Simulation summary

β-PdCu, Nb substituting for Pd (Nb(Pd)), 1 in every 16 substituted; r2SCAN+D3(BJ) (remark: doubtful: the average over energy may be far from the value at the Fermi level itself, and can even change the other way); DOS within ~0.4 eV of EF 0.460 states/eV per atom
monoclinic ScZrFeSi2 (C2/m); PBEsol; formation energy -0.9 eV atom⁻¹
orthorhombic ZrAuInSn (Pmmm), neutral In vacancy (V(In)), relative to the pure elements, supercell of 32 atoms; r2SCAN+SOC (remark: doubtful: it includes the strain energy of another functional's geometry); ΔEf 0.3 eV
orthorhombic CaYZn4 (Immm), (100)-oriented surface, d_slab = 4.4 Å; r2SCAN+SOC; DOS within ~0.2 eV of EF 0.915 states/eV per atom